Relaxed structures from a DFT study of the etch step (*O)3Si(OH) + H2O(g) + H2O(g) → (*O)2Si(OH)2 + *OH + H2O(g) (H2O breaking the Si-O back bond, with a second H2O as the proton's relay) on α-quartz SiO2(10-10) with 7.6 vicinal silanols per nm²

They can include metastable forms, forms that only their symmetry keeps from distorting, and reference structures, such as a clean host or a free molecule. Many lattices were held, and may come from another functional. Learned potentials proposed many of the starting structures, and made any amorphous part.

A slab (24 H, 72 O and 30 Si atoms), relaxed in r2SCAN+rVV10 with the first 50 atoms held:
126
Lattice="11.1211 0 0 0.9374 11.7659 0 0 0 25" pbc="T T F"
O 2.27 1.44 6
O 9.13 3.794 6
O 4.869 6.147 6
O 11.729 8.5 6
O 7.468 10.853 6
H 9.507 0.821 6.15
H 1.326 1.627 6.058
H 5.245 3.174 6.15
H 8.186 3.98 6.058
H 0.985 5.527 6.15
H 3.925 6.333 6.058
H 7.845 7.88 6.15
H 10.785 8.686 6.058
H 3.584 10.234 6.15
H 6.524 11.04 6.058
O 10.154 1.363 6.607
O 5.893 3.716 6.607
O 1.633 6.069 6.607
O 8.493 8.422 6.607
O 4.232 10.776 6.607
Si 2.844 0.477 7.166
Si 9.704 2.83 7.166
Si 5.443 5.183 7.166
Si 1.182 7.536 7.166
Si 8.042 9.889 7.166
O 4.239 1.069 7.729
O 11.099 3.422 7.729
O 6.838 5.776 7.729
O 2.577 8.129 7.729
O 9.437 10.482 7.729
O 1.736 0.404 8.335
O 8.596 2.757 8.335
O 4.335 5.111 8.335
O 11.195 7.464 8.335
O 6.935 9.817 8.335
O 6.589 1.14 8.897
O 2.328 3.493 8.897
O 9.188 5.846 8.897
O 4.928 8.199 8.897
O 11.788 10.553 8.897
Si 5.005 1.33 9.123
Si 0.744 3.684 9.123
Si 7.604 6.037 9.123
Si 3.343 8.39 9.123
Si 10.203 10.743 9.123
Si 8.002 1.723 9.425
Si 3.741 4.076 9.425
Si 10.601 6.429 9.425
Si 6.34 8.782 9.425
Si 2.079 11.135 9.425
O 9.005 0.482 9.656
O 4.742 2.834 9.654
O 0.483 5.189 9.652
O 7.347 7.543 9.653
O 3.084 9.897 9.652
O 4.453 0.284 10.228
O 11.324 2.637 10.223
O 7.013 4.98 10.19
O 2.792 7.346 10.231
O 9.646 9.688 10.205
O 0.962 0.161 10.82
O 7.79 2.505 10.816
O 3.536 4.863 10.819
O 10.413 7.213 10.821
O 6.144 9.562 10.82
Si 0.621 1.63 11.408
Si 7.418 3.974 11.381
Si 3.221 6.335 11.418
Si 10.118 8.699 11.384
Si 5.824 11.034 11.401
O 11.477 9.288 12.046
O 8.727 4.575 12.109
O 4.553 6.915 12.129
O 7.164 11.596 12.116
O 1.935 2.195 12.174
O 10.466 1.507 12.389
O 6.155 3.837 12.373
O 4.592 10.906 12.441
O 1.985 6.211 12.454
O 8.922 8.625 12.453
O 11.111 4.6 13.219
O 6.94 7.071 13.217
O 2.639 9.331 13.377
O 9.506 11.701 13.395
Si 6.98 0.19 13.498
O 4.266 2.327 13.464
Si 9.542 4.883 13.463
Si 5.355 7.224 13.503
Si 1.056 9.618 13.462
Si 2.674 2.552 13.57
Si 8.377 7.673 13.645
Si 10.02 0.613 13.662
Si 5.744 2.971 13.683
Si 1.398 5.293 13.655
Si 4.094 9.98 13.672
O 6.773 1.74 13.862
O 9.387 6.435 13.872
O 5.116 8.77 13.946
O 12.009 11.17 13.857
O 2.42 4.088 13.981
O 11.541 8.678 14.643
O 9.019 3.917 14.675
O 4.915 6.223 14.678
O 7.355 11.002 14.707
O 2.133 1.55 14.752
H 8.085 3.972 14.946
H 0.855 7.07 14.897
H 10.617 8.814 14.916
H 2.802 0.019 14.984
O 10.168 1.496 15.008
H 1.195 1.606 15.007
H 9.739 2.381 15.003
O 5.97 3.864 15.004
H 5.568 4.775 14.978
O 1.237 6.169 15.004
O 8.442 8.524 15.02
H 8.018 9.408 15.007
O 4.162 10.89 15.026
H 6.424 11.091 14.958
H 4.315 6.511 15.482
H 2.556 6.59 16.245
O 3.441 6.788 16.6
H 3.892 9.987 16.586
H 3.459 7.737 16.868
O 3.7 9.381 17.327
H 4.429 9.485 17.945

A slab (22 H, 71 O and 30 Si atoms), relaxed in r2SCAN+rVV10 with the first 50 atoms held:
123
Lattice="11.1211 0 0 0.9374 11.7659 0 0 0 25" pbc="T T F"
O 2.27 1.44 6
O 9.13 3.794 6
O 4.869 6.147 6
O 11.729 8.5 6
O 7.468 10.853 6
H 9.507 0.821 6.15
H 1.326 1.627 6.058
H 5.245 3.174 6.15
H 8.186 3.98 6.058
H 0.985 5.527 6.15
H 3.925 6.333 6.058
H 7.845 7.88 6.15
H 10.785 8.686 6.058
H 3.584 10.234 6.15
H 6.524 11.04 6.058
O 10.154 1.363 6.607
O 5.893 3.716 6.607
O 1.633 6.069 6.607
O 8.493 8.422 6.607
O 4.232 10.776 6.607
Si 2.844 0.477 7.166
Si 9.704 2.83 7.166
Si 5.443 5.183 7.166
Si 1.182 7.536 7.166
Si 8.042 9.889 7.166
O 4.239 1.069 7.729
O 11.099 3.422 7.729
O 6.838 5.776 7.729
O 2.577 8.129 7.729
O 9.437 10.482 7.729
O 1.736 0.404 8.335
O 8.596 2.757 8.335
O 4.335 5.111 8.335
O 11.195 7.464 8.335
O 6.935 9.817 8.335
O 6.589 1.14 8.897
O 2.328 3.493 8.897
O 9.188 5.846 8.897
O 4.928 8.199 8.897
O 11.788 10.553 8.897
Si 5.005 1.33 9.123
Si 0.744 3.684 9.123
Si 7.604 6.037 9.123
Si 3.343 8.39 9.123
Si 10.203 10.743 9.123
Si 8.002 1.723 9.425
Si 3.741 4.076 9.425
Si 10.601 6.429 9.425
Si 6.34 8.782 9.425
Si 2.079 11.135 9.425
O 9.009 0.483 9.651
O 4.742 2.833 9.657
O 0.48 5.186 9.655
O 7.349 7.545 9.652
O 3.081 9.895 9.662
O 4.45 0.259 10.182
O 11.324 2.622 10.218
O 7.017 4.982 10.194
O 2.787 7.344 10.23
O 9.671 9.694 10.221
O 1.013 0.157 10.838
O 7.795 2.508 10.816
O 3.528 4.852 10.817
O 10.416 7.213 10.821
O 6.105 9.559 10.82
Si 0.606 1.628 11.421
Si 7.429 3.977 11.385
Si 3.209 6.322 11.412
Si 10.106 8.689 11.402
Si 5.793 11.04 11.396
O 8.742 4.584 12.104
O 4.559 6.875 12.109
O 11.439 9.245 12.141
H 3.684 11.126 12.055
O 7.139 11.573 12.111
O 1.898 2.21 12.204
O 10.435 1.454 12.371
O 6.177 3.845 12.391
O 8.867 8.604 12.423
O 1.99 6.177 12.459
O 4.564 11.064 12.451
O 6.918 7.043 13.235
O 11.099 4.626 13.269
O 4.249 2.372 13.44
O 9.459 11.675 13.414
Si 6.929 0.158 13.506
Si 9.526 4.896 13.477
Si 5.337 7.204 13.48
Si 2.656 2.54 13.602
Si 8.349 7.677 13.641
Si 0.916 9.579 13.608
Si 9.97 0.604 13.674
Si 5.738 2.962 13.682
Si 1.4 5.3 13.692
O 2.482 9.212 13.663
O 6.743 1.715 13.858
O 9.367 6.451 13.884
O 11.948 11.158 13.908
O 2.382 4.07 14.044
O 5.048 8.705 13.997
O 2.16 1.487 14.749
O 8.975 3.939 14.681
O 4.843 6.176 14.659
Si 3.709 9.262 14.737
O 7.273 10.966 14.693
O 11.29 8.703 14.766
H 6.314 10.949 14.847
H 8.036 3.99 14.942
H 0.691 7.021 14.937
O 10.104 1.518 14.995
H 9.676 2.403 14.986
O 5.981 3.837 15.018
H 5.544 4.721 15.027
O 1.277 6.238 15.006
O 8.403 8.546 15.005
H 10.348 8.832 14.99
H 7.957 9.424 14.994
H 1.244 1.56 15.059
H 3.697 11.536 15.075
H 4.357 6.645 15.367
O 4.084 10.691 15.37
H 2.544 7.684 15.846
O 3.378 8.172 15.92

A slab (22 H, 71 O and 30 Si atoms), relaxed in r2SCAN+rVV10 with the first 50 atoms held:
123
Lattice="11.1211 0 0 0.9374 11.7659 0 0 0 25" pbc="T T F"
O 2.27 1.44 6
O 9.13 3.794 6
O 4.869 6.147 6
O 11.729 8.5 6
O 7.468 10.853 6
H 9.507 0.821 6.15
H 1.326 1.627 6.058
H 5.245 3.174 6.15
H 8.186 3.98 6.058
H 0.985 5.527 6.15
H 3.925 6.333 6.058
H 7.845 7.88 6.15
H 10.785 8.686 6.058
H 3.584 10.234 6.15
H 6.524 11.04 6.058
O 10.154 1.363 6.607
O 5.893 3.716 6.607
O 1.633 6.069 6.607
O 8.493 8.422 6.607
O 4.232 10.776 6.607
Si 2.844 0.477 7.166
Si 9.704 2.83 7.166
Si 5.443 5.183 7.166
Si 1.182 7.536 7.166
Si 8.042 9.889 7.166
O 4.239 1.069 7.729
O 11.099 3.422 7.729
O 6.838 5.776 7.729
O 2.577 8.129 7.729
O 9.437 10.482 7.729
O 1.736 0.404 8.335
O 8.596 2.757 8.335
O 4.335 5.111 8.335
O 11.195 7.464 8.335
O 6.935 9.817 8.335
O 6.589 1.14 8.897
O 2.328 3.493 8.897
O 9.188 5.846 8.897
O 4.928 8.199 8.897
O 11.788 10.553 8.897
Si 5.005 1.33 9.123
Si 0.744 3.684 9.123
Si 7.604 6.037 9.123
Si 3.343 8.39 9.123
Si 10.203 10.743 9.123
Si 8.002 1.723 9.425
Si 3.741 4.076 9.425
Si 10.601 6.429 9.425
Si 6.34 8.782 9.425
Si 2.079 11.135 9.425
O 9.008 0.483 9.651
O 4.742 2.833 9.658
O 0.479 5.185 9.656
O 7.349 7.545 9.653
O 3.082 9.896 9.662
O 4.45 0.26 10.181
O 11.319 2.618 10.212
O 7.013 4.98 10.191
O 2.785 7.346 10.23
O 9.684 9.698 10.233
O 1.006 0.151 10.839
O 7.793 2.506 10.816
O 3.528 4.856 10.817
O 10.419 7.214 10.821
O 6.11 9.56 10.82
Si 0.601 1.626 11.415
Si 7.428 3.977 11.382
Si 3.214 6.327 11.413
Si 10.104 8.684 11.412
Si 5.78 11.037 11.396
H 3.658 11.132 12.007
O 8.742 4.587 12.094
O 4.569 6.891 12.097
O 7.109 11.576 12.137
O 1.903 2.203 12.182
O 11.429 9.222 12.181
O 10.436 1.455 12.373
O 6.18 3.845 12.393
O 8.845 8.594 12.411
O 4.527 11.048 12.423
O 2.001 6.19 12.468
O 11.107 4.613 13.233
O 6.914 7.02 13.274
O 4.252 2.354 13.422
O 9.447 11.681 13.402
Si 6.919 0.165 13.521
Si 9.54 4.899 13.459
Si 5.329 7.206 13.483
Si 2.66 2.534 13.578
Si 8.35 7.669 13.641
Si 0.927 9.579 13.633
Si 9.958 0.605 13.672
Si 5.731 2.963 13.681
Si 1.402 5.292 13.684
O 2.503 9.251 13.688
O 6.742 1.723 13.874
O 9.384 6.453 13.867
O 11.931 11.159 13.92
O 2.39 4.061 14.017
O 5.07 8.719 13.987
O 4.788 6.188 14.647
O 2.158 1.486 14.728
O 8.987 3.947 14.669
Si 3.76 9.332 14.723
O 7.283 10.975 14.718
O 11.34 8.705 14.819
H 8.052 4.013 14.935
H 6.325 10.971 14.89
O 10.087 1.52 14.993
H 1.239 1.553 15.033
H 9.668 2.408 14.977
O 5.941 3.847 15.016
H 5.493 4.724 15.021
O 1.261 6.177 15.02
H 0.768 7.019 14.963
O 8.43 8.544 15.002
H 10.387 8.794 15.013
H 7.978 9.419 14.997
H 3.748 11.614 15.013
H 4.239 6.643 15.318
O 4.152 10.775 15.313
O 3.484 8.264 15.942
H 2.582 8.139 16.253

A slab (22 H, 71 O and 30 Si atoms), relaxed in r2SCAN+rVV10 with the first 50 atoms held:
123
Lattice="11.1211 0 0 0.9374 11.7659 0 0 0 25" pbc="T T F"
O 2.27 1.44 6
O 9.13 3.794 6
O 4.869 6.147 6
O 11.729 8.5 6
O 7.468 10.853 6
H 9.507 0.821 6.15
H 1.326 1.627 6.058
H 5.245 3.174 6.15
H 8.186 3.98 6.058
H 0.985 5.527 6.15
H 3.925 6.333 6.058
H 7.845 7.88 6.15
H 10.785 8.686 6.058
H 3.584 10.234 6.15
H 6.524 11.04 6.058
O 10.154 1.363 6.607
O 5.893 3.716 6.607
O 1.633 6.069 6.607
O 8.493 8.422 6.607
O 4.232 10.776 6.607
Si 2.844 0.477 7.166
Si 9.704 2.83 7.166
Si 5.443 5.183 7.166
Si 1.182 7.536 7.166
Si 8.042 9.889 7.166
O 4.239 1.069 7.729
O 11.099 3.422 7.729
O 6.838 5.776 7.729
O 2.577 8.129 7.729
O 9.437 10.482 7.729
O 1.736 0.404 8.335
O 8.596 2.757 8.335
O 4.335 5.111 8.335
O 11.195 7.464 8.335
O 6.935 9.817 8.335
O 6.589 1.14 8.897
O 2.328 3.493 8.897
O 9.188 5.846 8.897
O 4.928 8.199 8.897
O 11.788 10.553 8.897
Si 5.005 1.33 9.123
Si 0.744 3.684 9.123
Si 7.604 6.037 9.123
Si 3.343 8.39 9.123
Si 10.203 10.743 9.123
Si 8.002 1.723 9.425
Si 3.741 4.076 9.425
Si 10.601 6.429 9.425
Si 6.34 8.782 9.425
Si 2.079 11.135 9.425
O 9.005 0.482 9.656
O 4.744 2.834 9.658
O 0.484 5.19 9.65
O 7.349 7.544 9.654
O 3.078 9.893 9.651
O 4.469 0.257 10.186
O 11.321 2.643 10.233
O 7.019 4.986 10.201
O 2.789 7.341 10.231
O 9.658 9.692 10.219
O 0.962 0.168 10.814
O 7.795 2.509 10.817
O 3.526 4.849 10.819
O 10.41 7.21 10.822
O 6.113 9.556 10.826
Si 0.634 1.632 11.414
Si 7.421 3.975 11.386
Si 3.194 6.315 11.409
Si 10.082 8.683 11.398
Si 5.864 11.056 11.391
O 7.28 11.572 12.013
O 8.724 4.573 12.133
O 4.537 6.854 12.136
O 1.937 2.229 12.175
O 11.399 9.248 12.156
O 10.497 1.488 12.419
O 6.155 3.841 12.382
O 1.967 6.172 12.447
O 8.839 8.576 12.418
O 4.654 11.17 12.442
O 11.093 4.625 13.29
O 6.889 7.032 13.268
Si 7.004 0.169 13.436
H 4.752 10.958 13.379
O 9.53 11.685 13.411
O 4.254 2.355 13.493
Si 9.518 4.88 13.498
Si 5.308 7.174 13.505
Si 2.655 2.541 13.592
Si 8.331 7.658 13.647
Si 0.882 9.558 13.619
Si 10.04 0.604 13.694
Si 5.746 2.949 13.675
Si 1.398 5.3 13.69
O 2.426 9.102 13.698
O 6.764 1.709 13.819
O 9.342 6.432 13.912
O 11.997 11.139 13.93
O 2.389 4.076 14.036
O 4.995 8.668 14.038
O 7.326 10.966 14.612
O 2.106 1.511 14.744
O 8.99 3.911 14.704
O 4.819 6.141 14.686
O 11.235 8.707 14.784
Si 3.646 9.223 14.752
H 0.692 7.018 14.941
H 6.423 11.103 14.931
O 10.164 1.502 15.032
H 1.183 1.628 15.03
H 9.729 2.384 15.018
O 6.023 3.813 15.017
H 8.046 3.943 14.954
H 5.575 4.689 15.044
O 1.29 6.244 15.006
O 8.386 8.542 15.004
H 10.287 8.825 14.988
H 7.955 9.426 14.965
O 4.1 10.736 15.133
H 3.535 11.535 15.089
H 4.356 6.58 15.418
H 2.52 7.743 15.979
O 3.329 8.273 16.04

A slab (22 H, 71 O and 30 Si atoms), relaxed in r2SCAN+rVV10 with the first 50 atoms held:
123
Lattice="11.1211 0 0 0.9374 11.7659 0 0 0 25" pbc="T T F"
O 2.27 1.44 6
O 9.13 3.794 6
O 4.869 6.147 6
O 11.729 8.5 6
O 7.468 10.853 6
H 9.507 0.821 6.15
H 1.326 1.627 6.058
H 5.245 3.174 6.15
H 8.186 3.98 6.058
H 0.985 5.527 6.15
H 3.925 6.333 6.058
H 7.845 7.88 6.15
H 10.785 8.686 6.058
H 3.584 10.234 6.15
H 6.524 11.04 6.058
O 10.154 1.363 6.607
O 5.893 3.716 6.607
O 1.633 6.069 6.607
O 8.493 8.422 6.607
O 4.232 10.776 6.607
Si 2.844 0.477 7.166
Si 9.704 2.83 7.166
Si 5.443 5.183 7.166
Si 1.182 7.536 7.166
Si 8.042 9.889 7.166
O 4.239 1.069 7.729
O 11.099 3.422 7.729
O 6.838 5.776 7.729
O 2.577 8.129 7.729
O 9.437 10.482 7.729
O 1.736 0.404 8.335
O 8.596 2.757 8.335
O 4.335 5.111 8.335
O 11.195 7.464 8.335
O 6.935 9.817 8.335
O 6.589 1.14 8.897
O 2.328 3.493 8.897
O 9.188 5.846 8.897
O 4.928 8.199 8.897
O 11.788 10.553 8.897
Si 5.005 1.33 9.123
Si 0.744 3.684 9.123
Si 7.604 6.037 9.123
Si 3.343 8.39 9.123
Si 10.203 10.743 9.123
Si 8.002 1.723 9.425
Si 3.741 4.076 9.425
Si 10.601 6.429 9.425
Si 6.34 8.782 9.425
Si 2.079 11.135 9.425
O 9.009 0.483 9.651
O 4.742 2.833 9.657
O 0.48 5.186 9.655
O 7.349 7.545 9.652
O 3.081 9.895 9.662
O 4.45 0.259 10.181
O 11.324 2.622 10.218
O 7.016 4.981 10.194
O 2.787 7.344 10.231
O 9.671 9.694 10.221
O 1.012 0.156 10.838
O 7.795 2.508 10.816
O 3.528 4.853 10.817
O 10.416 7.213 10.821
O 6.105 9.559 10.82
Si 0.605 1.628 11.421
Si 7.429 3.977 11.384
Si 3.209 6.322 11.412
Si 10.107 8.689 11.402
Si 5.793 11.04 11.396
O 8.742 4.584 12.104
O 4.559 6.876 12.109
O 11.439 9.245 12.14
H 3.683 11.128 12.053
O 7.139 11.573 12.111
O 1.898 2.21 12.203
O 10.435 1.455 12.371
O 6.177 3.845 12.39
O 8.868 8.604 12.423
O 4.562 11.064 12.45
O 1.991 6.177 12.46
O 6.918 7.043 13.234
O 11.098 4.625 13.267
O 4.249 2.372 13.439
O 9.459 11.676 13.414
Si 6.929 0.159 13.507
Si 9.526 4.896 13.477
Si 5.337 7.205 13.48
Si 2.656 2.538 13.601
Si 8.349 7.677 13.641
Si 0.916 9.579 13.607
Si 9.97 0.604 13.674
Si 5.737 2.962 13.681
Si 1.399 5.299 13.692
O 2.483 9.213 13.662
O 6.742 1.715 13.858
O 9.367 6.45 13.884
O 11.948 11.159 13.908
O 2.38 4.068 14.044
O 5.049 8.706 13.996
O 2.161 1.485 14.748
O 8.975 3.939 14.681
O 4.843 6.178 14.659
Si 3.71 9.264 14.736
O 7.274 10.966 14.693
O 11.291 8.702 14.765
H 6.315 10.949 14.848
H 8.036 3.99 14.942
H 0.691 7.02 14.937
O 10.105 1.518 14.995
H 9.677 2.402 14.986
O 5.979 3.837 15.018
H 5.543 4.722 15.027
O 1.276 6.236 15.006
O 8.404 8.545 15.005
H 10.35 8.832 14.99
H 7.958 9.423 14.994
H 1.244 1.557 15.058
H 3.698 11.538 15.07
H 4.356 6.647 15.366
O 4.086 10.694 15.368
H 2.543 7.69 15.851
O 3.379 8.175 15.92

A slab (22 H, 71 O and 30 Si atoms), relaxed in r2SCAN+rVV10 with the first 50 atoms held:
123
Lattice="11.1211 0 0 0.9374 11.7659 0 0 0 25" pbc="T T F"
O 2.27 1.44 6
O 9.13 3.794 6
O 4.869 6.147 6
O 11.729 8.5 6
O 7.468 10.853 6
H 9.507 0.821 6.15
H 1.326 1.627 6.058
H 5.245 3.174 6.15
H 8.186 3.98 6.058
H 0.985 5.527 6.15
H 3.925 6.333 6.058
H 7.845 7.88 6.15
H 10.785 8.686 6.058
H 3.584 10.234 6.15
H 6.524 11.04 6.058
O 10.154 1.363 6.607
O 5.893 3.716 6.607
O 1.633 6.069 6.607
O 8.493 8.422 6.607
O 4.232 10.776 6.607
Si 2.844 0.477 7.166
Si 9.704 2.83 7.166
Si 5.443 5.183 7.166
Si 1.182 7.536 7.166
Si 8.042 9.889 7.166
O 4.239 1.069 7.729
O 11.099 3.422 7.729
O 6.838 5.776 7.729
O 2.577 8.129 7.729
O 9.437 10.482 7.729
O 1.736 0.404 8.335
O 8.596 2.757 8.335
O 4.335 5.111 8.335
O 11.195 7.464 8.335
O 6.935 9.817 8.335
O 6.589 1.14 8.897
O 2.328 3.493 8.897
O 9.188 5.846 8.897
O 4.928 8.199 8.897
O 11.788 10.553 8.897
Si 5.005 1.33 9.123
Si 0.744 3.684 9.123
Si 7.604 6.037 9.123
Si 3.343 8.39 9.123
Si 10.203 10.743 9.123
Si 8.002 1.723 9.425
Si 3.741 4.076 9.425
Si 10.601 6.429 9.425
Si 6.34 8.782 9.425
Si 2.079 11.135 9.425
O 9.008 0.482 9.652
O 4.744 2.833 9.657
O 0.483 5.188 9.652
O 7.348 7.544 9.656
O 3.08 9.894 9.665
O 4.426 0.256 10.171
O 0.21 2.624 10.227
O 7.029 4.979 10.192
O 2.797 7.347 10.239
O 9.661 9.69 10.212
O 0.999 0.154 10.838
O 7.803 2.506 10.818
O 3.546 4.857 10.817
O 10.415 7.214 10.819
O 6.089 9.555 10.82
Si 0.654 1.64 11.43
Si 7.498 3.993 11.376
Si 3.226 6.322 11.416
Si 10.098 8.691 11.394
Si 5.793 11.045 11.38
O 8.849 4.595 12.028
O 7.156 11.593 12.041
O 1.993 2.216 12.133
O 4.572 6.879 12.126
O 11.428 9.248 12.132
H 3.712 11.006 12.138
O 6.305 3.918 12.45
O 8.858 8.605 12.415
O 10.542 1.504 12.461
O 2.015 6.175 12.47
O 4.61 11.061 12.492
O 9.521 11.627 13.224
O 4.348 2.406 13.303
O 11.145 4.611 13.283
O 6.925 7.062 13.268
Si 7.011 0.148 13.404
Si 9.57 4.888 13.441
Si 2.751 2.522 13.542
Si 5.344 7.181 13.503
Si 8.375 7.669 13.639
O 2.461 9.154 13.639
Si 0.895 9.56 13.605
Si 9.982 0.587 13.68
Si 5.822 2.948 13.658
Si 1.453 5.262 13.692
O 6.824 1.694 13.8
O 9.394 6.442 13.852
O 11.953 11.131 13.937
O 2.453 4.045 14.015
O 5.003 8.664 14.068
O 8.973 3.938 14.623
O 7.376 10.94 14.599
H 2.51 0.6 14.7
O 2.246 1.533 14.707
O 4.873 6.118 14.663
H 6.417 10.915 14.724
O 11.284 8.662 14.756
Si 3.619 9.128 14.772
H 8.04 4.011 14.894
H 0.704 6.964 14.931
O 9.826 1.402 15.044
H 9.537 2.334 14.995
O 1.327 6.209 15.012
O 8.456 8.53 15.011
H 10.342 8.783 14.989
H 8.041 9.423 14.976
O 6.011 3.755 15.05
H 5.575 4.635 15.061
H 4.39 6.543 15.393
O 3.914 10.595 15.431
H 2.5 7.442 15.758
O 3.237 8.058 15.943
H 3.558 10.742 16.313

A slab (22 H, 71 O and 30 Si atoms), relaxed in r2SCAN+rVV10 with the first 50 atoms held:
123
Lattice="11.1211 0 0 0.9374 11.7659 0 0 0 25" pbc="T T F"
O 2.27 1.44 6
O 9.13 3.794 6
O 4.869 6.147 6
O 11.729 8.5 6
O 7.468 10.853 6
H 1.326 1.627 6.058
H 8.186 3.98 6.058
H 3.925 6.333 6.058
H 10.785 8.686 6.058
H 6.524 11.04 6.058
H 9.506 0.821 6.15
H 5.246 3.174 6.15
H 0.985 5.527 6.15
H 7.845 7.88 6.15
H 3.584 10.234 6.15
O 10.154 1.363 6.607
O 5.894 3.716 6.607
O 1.632 6.069 6.607
O 8.493 8.422 6.607
O 4.232 10.776 6.607
Si 2.844 0.477 7.166
Si 9.704 2.83 7.166
Si 5.443 5.183 7.166
Si 1.182 7.536 7.166
Si 8.042 9.89 7.166
O 4.239 1.069 7.729
O 11.099 3.422 7.729
O 6.838 5.776 7.729
O 2.577 8.129 7.729
O 9.437 10.482 7.729
O 1.736 0.404 8.334
O 8.596 2.757 8.334
O 4.335 5.11 8.334
O 11.196 7.464 8.334
O 6.935 9.817 8.334
O 6.589 1.14 8.897
O 2.328 3.493 8.897
O 9.188 5.846 8.897
O 4.928 8.199 8.897
O 11.788 10.552 8.897
Si 5.005 1.33 9.123
Si 0.744 3.684 9.123
Si 7.604 6.037 9.123
Si 3.343 8.39 9.123
Si 10.203 10.743 9.123
Si 8.002 1.723 9.425
Si 3.741 4.076 9.425
Si 10.601 6.429 9.425
Si 6.34 8.782 9.425
Si 2.079 11.135 9.425
O 9.008 0.483 9.651
O 4.741 2.833 9.658
O 0.479 5.186 9.656
O 7.35 7.545 9.653
O 3.082 9.896 9.662
O 4.45 0.26 10.182
O 11.319 2.619 10.213
O 7.011 4.98 10.191
O 2.784 7.345 10.23
O 9.683 9.698 10.233
O 1.007 0.151 10.839
O 7.792 2.507 10.816
O 3.528 4.855 10.816
O 10.418 7.214 10.82
O 6.109 9.56 10.82
Si 0.599 1.625 11.416
Si 7.426 3.977 11.382
Si 3.213 6.326 11.412
Si 10.104 8.685 11.412
Si 5.781 11.037 11.397
H 3.66 11.144 12.009
O 8.74 4.588 12.095
O 4.568 6.889 12.096
O 7.112 11.573 12.137
O 1.899 2.202 12.186
O 11.432 9.223 12.176
O 10.432 1.454 12.37
O 6.178 3.844 12.392
O 8.849 8.596 12.414
O 4.528 11.047 12.425
O 2 6.188 12.467
O 11.104 4.615 13.231
O 6.915 7.02 13.265
O 4.249 2.357 13.423
O 9.447 11.68 13.408
Si 6.918 0.163 13.522
Si 9.537 4.898 13.459
Si 5.33 7.204 13.48
Si 2.657 2.535 13.582
Si 8.348 7.669 13.641
Si 0.925 9.579 13.631
Si 9.958 0.605 13.672
Si 5.729 2.963 13.681
Si 1.399 5.292 13.683
O 2.499 9.245 13.689
O 6.738 1.721 13.873
O 9.382 6.452 13.869
O 11.933 11.16 13.916
O 2.385 4.061 14.022
O 5.069 8.716 13.986
O 4.794 6.187 14.647
O 2.158 1.484 14.732
O 8.986 3.944 14.668
Si 3.757 9.324 14.722
O 7.279 10.974 14.719
O 11.331 8.707 14.814
H 8.052 4.009 14.937
H 6.321 10.969 14.889
O 10.092 1.521 14.992
H 1.24 1.552 15.038
H 9.671 2.409 14.977
O 5.944 3.845 15.017
H 5.498 4.724 15.022
O 1.257 6.183 15.018
H 0.752 7.018 14.958
O 8.42 8.542 15.003
H 10.38 8.801 15.013
H 7.969 9.417 14.998
H 3.743 11.606 15.014
H 4.253 6.647 15.321
O 4.148 10.767 15.314
O 3.48 8.254 15.941
H 2.571 8.089 16.21

A slab (22 H, 71 O and 30 Si atoms), relaxed in r2SCAN+rVV10 with the first 50 atoms held:
123
Lattice="11.1211 0 0 0.9374 11.7659 0 0 0 25" pbc="T T F"
O 2.27 1.44 6
O 9.13 3.794 6
O 4.869 6.147 6
O 11.729 8.5 6
O 7.468 10.853 6
H 9.507 0.821 6.15
H 1.326 1.627 6.058
H 5.245 3.174 6.15
H 8.186 3.98 6.058
H 0.985 5.527 6.15
H 3.925 6.333 6.058
H 7.845 7.88 6.15
H 10.785 8.686 6.058
H 3.584 10.234 6.15
H 6.524 11.04 6.058
O 10.154 1.363 6.607
O 5.893 3.716 6.607
O 1.633 6.069 6.607
O 8.493 8.422 6.607
O 4.232 10.776 6.607
Si 2.844 0.477 7.166
Si 9.704 2.83 7.166
Si 5.443 5.183 7.166
Si 1.182 7.536 7.166
Si 8.042 9.889 7.166
O 4.239 1.069 7.729
O 11.099 3.422 7.729
O 6.838 5.776 7.729
O 2.577 8.129 7.729
O 9.437 10.482 7.729
O 1.736 0.404 8.335
O 8.596 2.757 8.335
O 4.335 5.111 8.335
O 11.195 7.464 8.335
O 6.935 9.817 8.335
O 6.589 1.14 8.897
O 2.328 3.493 8.897
O 9.188 5.846 8.897
O 4.928 8.199 8.897
O 11.788 10.553 8.897
Si 5.005 1.33 9.123
Si 0.744 3.684 9.123
Si 7.604 6.037 9.123
Si 3.343 8.39 9.123
Si 10.203 10.743 9.123
Si 8.002 1.723 9.425
Si 3.741 4.076 9.425
Si 10.601 6.429 9.425
Si 6.34 8.782 9.425
Si 2.079 11.135 9.425
O 9.011 0.484 9.646
O 4.754 2.844 9.643
O 0.48 5.186 9.656
O 7.339 7.54 9.667
O 3.079 9.894 9.657
O 0.215 2.633 10.229
O 7.087 4.989 10.247
O 2.802 7.333 10.191
O 9.642 9.687 10.201
O 4.439 0.318 10.278
O 0.982 0.165 10.826
O 7.808 2.486 10.822
O 3.501 4.859 10.815
O 10.407 7.207 10.814
O 6.063 9.598 10.783
Si 0.74 1.659 11.4
Si 7.536 3.965 11.413
Si 3.25 6.355 11.38
Si 10.067 8.68 11.381
Si 5.745 11.026 11.464
O 2.124 2.248 12.023
O 4.656 6.841 12.03
O 8.944 4.443 12.069
O 11.384 9.249 12.122
O 7.095 11.568 12.173
O 6.3 3.808 12.446
O 1.978 6.431 12.382
O 8.803 8.553 12.374
O 10.73 1.597 12.542
O 4.581 10.926 12.596
O 8.594 0.11 12.995
O 7.175 6.473 13.14
O 11.342 4.566 13.313
Si 5.668 7.097 13.259
Si 7.049 0.194 13.434
Si 2.783 2.783 13.401
Si 9.747 4.863 13.407
O 6.097 8.654 13.354
O 2.583 9.436 13.394
O 4.322 2.324 13.5
Si 8.421 7.485 13.53
Si 0.981 9.588 13.525
Si 9.99 0.644 13.622
O 2.806 4.378 13.589
Si 1.583 5.437 13.595
Si 5.808 2.954 13.735
O 9.662 6.447 13.682
Si 3.771 10.427 13.916
O 11.805 11.11 13.945
O 6.782 1.691 13.981
H 5.805 9.074 14.201
O 5.036 6.446 14.623
O 1.893 2.225 14.665
H 0.96 2.473 14.708
O 9.139 4.018 14.676
O 11.583 8.592 14.716
O 7.663 10.938 14.69
H 2.052 0.713 14.802
H 4.108 6.606 14.844
H 8.204 4.153 14.905
H 10.635 8.553 14.921
H 8.072 9.173 14.907
O 3.316 11.562 14.93
O 9.846 1.452 15.01
H 9.509 2.371 14.966
H 5.599 4.781 15.014
O 1.617 6.203 15.007
H 1.178 7.083 15.033
O 8.425 8.264 14.956
O 4.628 9.539 15.038
O 5.977 3.879 15.052
H 7.746 11.362 15.551
H 4.624 10.015 15.874
